Formula & Symmetry & Case & Method & Lowest zone-center optical phonon frequency (negative if imaginary) [1/cm] \\
\hline
InPb & P4/mmm & using the InSn cell parameters & HSE06 & 31.69 \\
Al2AsSb & C222 & - & PBEsol & 67.21 \\